Computed values

At the GGA-PBEsol level, Co4Si5 (I4/mmm) (on the lattice of Co4Ni5) shows a mean distance to the nearest neighbour of 2.315 Å and a mean distance from the Si site to its 12 nearest neighbours of 2.421 Å.

According to HSE06+D3(BJ), HSScSe (Cmc21, orthorhombic) has an electron effective mass of 0.88 electron masses.

At the HSE level, vanadium oxide (V4O9) (Pnma, orthorhombic) (+1.5% uniaxial strain along [010], other dimensions held) shows an energy relative to the unstrained cell of 2.862 meV/atom and a uniaxial stress, positive in tension of 4.927 GPa.

According to r2SCAN+SOC, ordered Si1.5Sn0.5C (P3m1, trigonal) (at 4 GPa) has a theoretical band gap of 0.0 eV.

At the rev-vdW-DF2 level, ordered SnSe0.5Te0.5 (Cm, monoclinic) shows a volume of 30 Å³ per atom.

At the r²SCAN level, MnRh2Cd4 intermetallic (P4/mmm, tetragonal) (on the lattice of MnRh2Ga4) shows an elastic constant C33 of 319.5 GPa, an elastic constant C44 of 81.77 GPa, a largest spin moment on one atom of 3.780 μB, a Poisson's ratio (Hill average) of 0.415, a longitudinal speed of sound in a polycrystal of 5.508 km/s and a transverse speed of sound in a polycrystal of 2.102 km/s.

According to HSE, ScPd2Li intermetallic (Fm-3m, cubic) has a theoretical band gap of 0.0 eV.

According to HSE, MnFe8Pd2Ni intermetallic (Pmm2, orthorhombic) (remark: doubtful: the cell isn't fully relaxed) has a theoretical band gap of 0.0 eV.